Computed values

* diamond cubic Si in Fd-3m, Ag on Si's site next to interstitial H, charge +1, spin 1/2, about C1 symmetry, nucleus: Ag with 1 H at 1.77 Å and 4 Si at 2.40 to 2.77 Å, part of the defect, 2.52 Å from the atom with the most spin: HSE06 net spin on the atom (in its Voronoi cell) 0.132 electrons, net s spin on the atom (in its PAW sphere) -0.001 electrons, net p spin on the atom (in its PAW sphere) 0.027 electrons, net d spin on the atom (in its PAW sphere) 0.018 electrons